Computed values

- Fe$_9$Na$_7$O$_{18}$ (P$\bar{1}$, no. 2): r²SCAN+U+rVV10 bulk modulus 99 GPa
- LaC$_6$N$_9$ (lanthanum dicyanamide) (Cmcm, no. 63): r2SCAN bulk modulus 29 GPa